Simulation summary

Q: What does DFT-r2SCAN give for Mn3Ni3GeAs2 [P3m1]?
A: The atomic volume is 14.6 Å³/atom.

Q: What does DFT-r2SCAN give for LuNi2As2 [I4/mmm]?
A: The E_form is -0.72 eV per atom.

Q: What does DFT-r2SCAN give for Li2RuZnP2 [P4/nmm]?
A: The atomic volume is 15.7 Å³/atom.

Q: What does DFT-r2SCAN give for La2Cd3As4 [P3m1]?
A: The E_form is -0.94 eV per atom.

Task: estimate the r2SCAN+rVV10 result for Cs2ZnMn2Te4 [P42/nnm].
Answer: E_form -0.90 eV per atom

Q: What does r2SCAN+rVV10 give for KPdZr2Te6 [R-3]?
A: The atomic volume is 35.2 Å³/atom.

Q: What does DFT-r2SCAN give for Dy2CoMnO6 [P21/m]?
A: The E_form is -2.86 eV per atom.

Task: estimate the DFT-r2SCAN result for Au6BeSi [R-3] (no spin).
Answer: K0 119 GPa